Simulation summary

Q: What does r2SCAN molecular dynamics give for the recoil ejection of H from the surface of pristine W(110) after an uptake of 4.7 H atoms nm⁻² (kick along the outward normal to the H atom, which has 3 H-W bonds to the surface and is outermost, 0.85 nm² cell at 0 K, one trajectory after a recoil of 3.329 eV)?
A: The force on H at 2.19 fs (positive back toward the surface) is 1.79 eV/Å, the force on H at 4.75 fs (positive back toward the surface) is 2.04 eV/Å, the force on H at 8.2 fs (positive back toward the surface) is 1.66 eV/Å, the force on H at 13.24 fs (positive back toward the surface) is 0.53 eV/Å and the force on H at 20.04 fs (positive back toward the surface) is 0.23 eV/Å.